crystal  symmetry  method  E_mix (ref. YCuO₂ and GaCuO₂, both R3̄m) [meV/atom]
YGa₂Cu₃O₆  C2/m, monoclinic  DFT-HSE06  54.24